First-principles data

When RbCuS in P63/mmc is calculated with SCAN, the volume is 23.1 Å³/atom.